Within r²SCAN, the (20-27)[1-210] symmetric tilt grain boundary of hcp Ru (remark: a lower structure may exist) is found to have a nearest-neighbor Ru-Ru distance (shortest) of 2.49 angstrom.